compound & case & method & remark & result \\
\hline
H–Si(100)(2×1) with one Si–H bond per dimer atom & band of the bend of SiH bonded to three Si (6 modes per cell) at the reacting site before the step Si-H* + Hf(NEt2)4 → Si-Hf(NEt2)3* + HNEt2, slab model with a cell area of 1.2 nm² & GGA-PBEsol & not checked against measurements & surface-normal component of the infrared intensity per cell 0.4 km/mol \\
α-cristobalite SiO2(101) with 4.9 single silanols per nm² & band of the scissor of NH2 bonded to N (one mode per cell) at the reacting site after the step O-MoCl4* + N2H4 → O-MoCl3(NHNH2)* + HCl (earlier: MoCl5 binds at O-H and loses Cl as HCl), 1.6 nm² cell & r²SCAN+rVV10 & not checked against measurements; the product may have lower forms & surface-normal component of the infrared intensity per cell 6.6 km/mol \\
α-Al$_2$O$_3$(0001) (hydroxylated, bridging OH: 15.3 nm⁻²) & band of the symmetric Si-O stretch of O bonded to C and Si (the lower in wavenumber of 2 such; one mode per cell) at the reacting site after the step O-H* + SiPh(OMe)3 → O-SiPh(OMe)2* + MeOH, slab model with a cell area of 1.4 nm² & r²SCAN+rVV10 & not checked against measurements; the product may have lower forms & surface-normal component of the infrared intensity per cell 0.1 km/mol \\
bare (110)-oriented Mo & band of the C-H stretch of CH3 bonded to In and Mo (the lower in wavenumber of 2 such; one mode per cell) at the reacting site after the step InMe3 → InMe2* + Me*, slab model with a cell area of 1.1 nm² & r²SCAN+rVV10 & not checked against measurements; the product may have lower forms & surface-normal component of the infrared intensity per cell 3.7 km/mol \\
Ir(111), with a quarter layer of O in fcc hollows (2×2) & band of the antisymmetric Ir-O stretch of O bonded to two Ir and Ru (one mode per cell) at the reacting site after the step RuCp2 → Ru(C5H5)* + C5H5*, 1.0 nm² cell & rev-vdW-DF2 & not checked against measurements; the product may have lower forms & surface-normal component of the infrared intensity per cell 0.0 km/mol \\
amorphous InGaZnO$_4$ surface carrying 6.9 × 10¹⁴ OH/cm² & band of the Ga-O stretch of OH bonded to Ga (the lower in wavenumber of 2 such; one mode per cell) at the reacting site before the step O-H* + SiMe3(NMe2) → O-SiMe3* + HNMe2, slab model with a cell area of 1.2 nm² & GGA-PBEsol & not checked against measurements; one small patch, and a learned potential made the glass & surface-normal component of the infrared intensity per cell 29 km/mol \\
adsorbate-free monoclinic HfO$_2$($\bar{1}$11) & band of the skeletal bend at N bonded to two C and Hf (mixed with the Hf-N stretch of N bonded to two C and Hf; rock of CH3 bonded to N; the higher in wavenumber of 2 such; one mode per cell) at the reacting site after the step SiMe2(NMe2)2 → SiMe2(NMe2)* + NMe2*, slab model with a cell area of 1.3 nm² & GGA-PBEsol & not checked against measurements; the product may have lower forms; rough, from few k-points & sum of the two in-plane components of the infrared intensity per cell 0.9 km/mol \\
β-Si$_3$N$_4$(0001) surface terminated with 6.0 NH$_2$ and 6.0 NH per nm² & band of the antisymmetric Si-N stretch of NH bonded to two Si (one mode per cell) at the reacting site after the step N-H* + Si(nPr)(OMe)3 → N-Si(nPr)(OMe)2* + MeOH, slab model with a cell area of 1.5 nm² & rev-vdW-DF2 & not checked against measurements; the product may have lower forms & surface-normal component of the infrared intensity per cell 91 km/mol \\